We ran ωB97X-D3(BJ) on the gas-phase ligand exchange Ta((CH3)3CN)(N(CH3)2)3 + SiH(CH3)3 → TaH((CH3)3CN)(N(CH3)2)2 + Si(CH3)3(N(CH3)2) and found that its distance between the newly bonded Ta and H atoms in the first product is 1.82 Å, its Ta–H Mayer bond order in the first product (new bond) is 0.98, its charge on Ta in the first product from Hirshfeld population analysis is 0.59 e, its r(Si–N) for the bond formed in the second product is 1.74 Å, its BO_Mayer(Si–N) of the new bond in product 2 is 1.07 and its Hirshfeld charge on Si in the second product is 0.41 e.